First-principles data

r2SCAN+rVV10//rev-vdW-DF2 gives the reaction AlH3(N(CH3)3)* → AlH3* + N(CH3)3* on Ir(111) precovered with 2.5 Me-amd per nm² (1.61 nm² cell, Me-amd: N,N'-dimethylacetamidinate) (remark: the same calculation in rev-vdW-DF2 missed its lab check on clean surfaces' barriers; the barrier may be too high, as the path starts above the reactants' lowest state) a saddle-point energy with respect to the gaseous reactant of -2.56 eV.
rev-vdW-DF2 gives the reaction H2O* → OH* + H* on Ru(10-15) precovered with 0.6 cymene per nm² (1.69 nm² cell, cymene: p-cymene) (remark: this method missed its lab check on clean surfaces' barriers; the search may have missed a lower arrangement of the layer; any barrier to entering the layer is left out) a saddle-point energy with respect to the gaseous reactant of -0.13 eV.